Computed values

Crystal	Space group	Case	Method	Remark	Result
Si-Si scission by OH⁻(aq) (Si model cluster: SiH2(SiH3)-SiH3)	-	with 1 more explicit water and 1 M etchant, adduct-forming associative path	DLPNO-CCSD(T)/CBS//B3LYP-D4 plus ωB97M-V/SMD solvation	this method missed its lab check; with so few waters the separated reactants lie too high, so the etchant seems too reactive	ΔG_RC relative to isolated reactants (T = 25 °C) 27.1 kJ mol⁻¹; G(first intermediate, adduct) − G(separated reactants) at 25 °C 11.4 kJ mol⁻¹; G_rel of the second TS (Si–Si bond rupture, 25 °C, zero at the isolated reactants) 19.5 kJ mol⁻¹; Gibbs free energy change at 25 °C from the separated reactants to the second intermediate, with the bond broken and a new group bonded to the central atom 10.4 kJ mol⁻¹; ΔG(TS3, H transfer) vs. separated reactants at 25 °C 11.9 kJ mol⁻¹; relative Gibbs energy of the post-reaction complex (25 °C, separated reactants as zero) -76.6 kJ mol⁻¹
oxygen interstitial (O_i) in low-density amorphous InGaZnO4, density 5.53 g/cc	-	charge -2, as an oxide ion, with O bonded to Zn at 1.92 Å, Zn at 2.02 Å, In at 2.13 Å, In at 2.20 Å	r2SCAN meta-GGA	a learned potential made the glass	highest harmonic vibrational frequency of the defect atoms (host fixed) 572 1/cm; Bader charge of that O -1.29 e
hydrogenated amorphous silicon (a-Si:H) containing 10% hydrogen (H12Si108 supercell)	-	reaction Si-Si + HCl → Si-Cl + H-Si of one molecule with one Si-Si bond, at one 2.37 Å bond picked as typical, with the attacked Si bonded to 4 Si, and the leaving Si to 4 Si at angles of 90°, 96° and 116° to the bond, in the product	r2SCAN+rVV10	a learned potential made the glass; the molecule splits at another bond first	r(Si_attacked···Si_leaving) 3.86 Å; separation between the Si under attack and the incoming molecule's Cl 2.13 Å; distance of the transferred hydrogen atom from the molecule's chlorine atom 4.18 Å; distance between the leaving Si and the transferred H 1.50 Å
zinc-blende SiGe	-	H_i–Sn_Ge complex, an ordered alloy, charge 0, spin 1/2, about C3v symmetry, nucleus: Sn with 4 Si at 2.55 to 2.85 Å, part of the defect and with the most spin	r2SCAN on HSE06 geometries	this charge is never the stable one; sensitive to the k-mesh; rough, as it's sensitive to the k-mesh; the isotropic part lacks core polarization	a_iso(¹¹⁹Sn) -1198 MHz; ¹¹⁹Sn dipolar hyperfine coupling T (A∥ = a_iso + 2T) -210 MHz
orthorhombic TiSi2	Cmcm, No. 63	Cd dissolved, chemical-potential range limited by precipitation of the pure elements or by vacancies forming spontaneously, without other compounds as competing phases	r2SCAN meta-GGA	this method missed its lab check	Ti-rich equilibrium activation enthalpy of diffusion via V_Si, with its most stable site as the zero of energy 0.86 eV; activation energy for Si-vacancy-mediated diffusion at equilibrium under Si-rich conditions, referenced to the most stable site 1.57 eV
reaction of TiF4 with CH3CH2OH to form Ti(CH3CH2O)F3 and HF in the gas phase	-	-	ωB97X-D3(BJ)	-	d(Ti-F) for the reacting bond of reactant 1 1.74 Å; Mayer bond order in reactant 1 of the Ti–F bond involved in the reaction 0.98; Ti Hirshfeld charge (first reactant) 0.84 e; H–O bond length (reacting bond, second reactant) 0.96 Å; Mayer bond order of the reacting H-O bond in the second reactant 0.98
cubic BAs	F-43m	interstitial Pt	HSE06 hybrid DFT	a lower state may be missing; unreliable, as a larger cell changes the relaxation energy greatly; this method missed its lab check on levels	E_rel (e⁻ capture at q = +1) 0.32 eV; mean phonon energy E_ph for capture of an electron by the +1 charge state 34 meV
AlN	-	Mg_Al–Ca_Al complex, lowest-energy structure taken separately for each charge	HSE06 hybrid DFT	the spin is unsure; not checked against measurements	ΔV_rel (q = +1, E_F = E_V) 17.0 Å3; relaxation volume for q = +1, E_F at the CBM 24.0 Å3; ∂E^f/∂ε_biax, (001) plane, tensile ε > 0, q = +1, E_F = VBM -317 meV/%; first derivative of the defect formation energy with respect to tensile strain, [100] uniaxial stress, q = +1, Fermi level pinned at the top of the valence band -113 meV/%
first intermediate along the pathway for aqueous Si–O cleavage by HF in SiO2 modeled as the SiF3-OSi(OH)3 cluster	-	6 further explicit waters, etchant at 1 mol/L, associative path; at this point: adduct	B3LYP-D4/C-PCM	-	length of the Si–O bond to the leaving group 1.647 Å
Zn2SnO4 (P4122) with Sb on 12.5% of the Sn sites (1.5×10²¹ cm⁻³)	-	periodic array of neutral dopants, at the undoped r2SCAN lattice, no spin-orbit coupling	LAK on r2SCAN geometries	the same calculation in HSE06 missed its lab check	calculated bandgap shift upon doping, measured between the host-like band edges -0.097 eV
HfZrO4	Pc	C on O's site next to Ti on Hf's site, polar orthorhombic phase, Hf and Zr in alternate (001) planes, charge -1, spin 1/2, on the O site with 2 Hf and 1 Zr at a mean 2.11 Å, about C1 symmetry, nucleus: Zr with 6 O at 2.03 to 2.32 Å and 1 C at 2.27 Å, 2.27 Å from the atom with the most spin	HSE06 hybrid DFT	not checked against measurements; this charge is never the stable one	quadrupolar coupling constant of ⁹¹Zr 18.1 MHz; asymmetry parameter η 0.76
gas-phase dissociative electron attachment e⁻ + Si(OMe)2(OiPr) → Si(OMe)2 + OiPr⁻	-	-	CCSD(T)//ωB97X-D3(BJ)	not checked against measurements	E_th (thermochemical, 0 K) 1.11 eV